First-principles data

We ran DFT-PBE on hexagonal MnNiGe [P63/mmc] and found that its ΔEf is -0.2 eV/atom.

When CoNiSi4 [P4/mmm, No. 123] is calculated with PET-OMat-S (machine-learned potential), the ΔEf is -0.4 eV/atom.

We ran PW91 on ordered Zn0.25Cd0.25Hg0.5S [Pm, No. 6] (1:1 superlattice) and found that its ΔEf is -0.5 eV/atom.

When CoPtNi [Imm2, No. 44] is calculated with DFT (LDA) (remark: doubtful: it includes the strain energy of another functional's geometry), the ΔEf is -0.1 eV/atom.

When Y2TaNbO8 [P-4m2] (1 + 1 superlattice) is calculated with SevenNet-0 (machine-learned potential), the ΔEf is -3.1 eV/atom.

We ran PET-OMat-S (machine-learned potential) on TiVSiGe [Pmmn, No. 59] (1:1 superlattice) and found that its ΔEf is -0.4 eV/atom.

We ran r²SCAN+rVV10 on a two-dimensional (2D) nanosheet of CdCl2 (remark: doubtful: it includes the strain energy of another functional's geometry) and found that its ΔEf is -1.3 eV/atom.

We ran PET-OMat-S (machine-learned potential) on ordered NbMo1.5W1.5 [R-3m, No. 166] (2:2 superlattice) and found that its ΔEf is -0.1 eV/atom.

When ordered AgAl0.5Ga0.5Te2 [P3m1, No. 156] (1:1 superlattice) is calculated with DFT-PBEsol, the ΔEf is -0.2 eV/atom.

When Mn2RhCo [Fm-3m, No. 225] is calculated with DFT-PBEsol, the ΔEf is 0.0 eV/atom.

We ran DFT-r2SCAN on LuAuSn [P63mc, No. 186] and found that its ΔEf is -0.8 eV/atom.

We ran DFT-PBE on ordered Ge0.5Sn0.25Si0.25O2 [P1, No. 1] (1:1 superlattice) (remark: doubtful: it includes the strain energy of another functional's geometry) and found that its ΔEf is -1.8 eV/atom.

When FePtNi2 [Pmm2, No. 25] is calculated with MACE-MPA-0 (machine-learned potential), the ΔEf is -0.2 eV/atom.

We ran PET-MAD-S 1.6 (machine-learned potential) on cubic Laves phase HfZn2 and found that its ΔEf is -0.3 eV/atom.

We ran revPBE on Ga2NP [P3m1, No. 156] (remark: doubtful: it includes the strain energy of another functional's geometry) and found that its ΔEf is -0.1 eV/atom.

We ran BLYP+D3(BJ) on In2Al2As2BiSb [Pmm2, No. 25] (1:1 superlattice) and found that its ΔEf is -0.2 eV/atom.